Calculated properties

compound  case  functional  remark  result
H interstitial at the (111) twin boundary of MnP-type NiSi  solute coverage of 2.63 nm⁻²  LAK + Landauer transport  the same calculation in r2SCAN missed its lab check on pure metals' clean boundaries; may not be converged  ΔRA relative to the clean boundary 0.1 fΩ m²; resistance–area product (RA) 1.72 fΩ m²; average probability of electron reflection 51.1 %; Landauer–Büttiker conductance per unit area 0.2968 ×10¹⁵ S/m²
C solute at an interstitial site of the Σ27 (1 4̄ 1)/(1̄1 4̄ 5) asymmetric boundary in fcc Cu, 35.4°  number 10 of 65 candidate sites, most stable first, ranked by a machine-learned force field, solute areal density 1.23 nm⁻²  r2SCAN + Landauer transport  this method missed its lab check on pure metals' clean boundaries  ΔRA relative to the clean boundary 0.142 fΩ m²; resistance–area product (RA) 0.309 fΩ m²; average probability of electron reflection 25.9 %; Landauer–Büttiker conductance per unit area 0.8382 ×10¹⁵ S/m²
Cu substituting for Al at the Σ5 (310)[001] symmetric tilt grain boundary in CsCl-type RuAl  3.55 solute atoms per nm²  r2SCAN + Landauer transport  this method missed its lab check on pure metals' clean boundaries; may not be converged  ΔRA relative to the clean boundary 0.25 fΩ m²; resistance–area product (RA) 2.64 fΩ m²; average probability of electron reflection 77.5 %; Landauer–Büttiker conductance per unit area 0.2935 ×10¹⁵ S/m²
H at the Σ3 (112)[1-10] symmetric tilt grain boundary in fcc Rh  interstitial, 5.65 solute atoms per nm²  r2SCAN + Landauer transport  this method missed its lab check on pure metals' clean boundaries; may not be converged  ΔRA relative to the clean boundary -0.010 fΩ m²; resistance–area product (RA) 0.358 fΩ m²; average probability of electron reflection 45.3 %; Landauer–Büttiker conductance per unit area 1.265 ×10¹⁵ S/m²
Cu solute at the (112̄4)[11̄00] STGB in hcp Ru  dopant on Ru site, 1.55 dopant atoms/nm²  PBEsol + Landauer transport  the same calculation in r2SCAN missed its lab check on pure metals' clean boundaries; may not be converged  ΔRA relative to the clean boundary -0.054 fΩ m²; resistance–area product (RA) 0.687 fΩ m²; average probability of electron reflection 54.7 %; Landauer–Büttiker conductance per unit area 0.7957 ×10¹⁵ S/m²
Ag_Al substitution at the (101)[010] STGB in θ-CuAl₂  solute coverage of 4.34 nm⁻²  PBEsol + Landauer transport  the same calculation in r2SCAN missed its lab check on pure metals' clean boundaries; a lower structure of the clean boundary exists; may not be converged  ΔRA relative to the clean boundary -0.005 fΩ m²; resistance–area product (RA) 0.633 fΩ m²; average probability of electron reflection 39.0 %; Landauer–Büttiker conductance per unit area 0.6166 ×10¹⁵ S/m²
interstitial C solute at the 48.9° asymmetric Σ51 GB, (1 4̄ 0)/(1̄0 2̄ 7), in bcc Mo  number 64 of 123 candidate sites, most stable first, ranked by a machine-learned force field, solute areal density 0.81 nm⁻²  PBEsol + Landauer transport  the same calculation in r2SCAN missed its lab check on pure metals' clean boundaries  ΔRA relative to the clean boundary 0.035 fΩ m²; resistance–area product (RA) 1.02 fΩ m²; mean electron reflection probability for incidence from the (1 4̄ 0) grain 57.1 %; mean electron reflection probability for incidence from the (1̄0 2̄ 7) grain 54.9 %; Landauer–Büttiker conductance per unit area 0.5508 ×10¹⁵ S/m²
P on the Ni site at the Σ3 (111)[11̄0] symmetric tilt grain boundary of CsCl-type NiAl  solute coverage of 7.04 nm⁻²  r2SCAN + Landauer transport  this method missed its lab check on pure metals' clean boundaries; the solute changed the boundary's structure; may not be converged  ΔRA relative to the clean boundary 0.336 fΩ m²; resistance–area product (RA) 1.04 fΩ m²; average probability of electron reflection 52.7 %; Landauer–Büttiker conductance per unit area 0.5093 ×10¹⁵ S/m²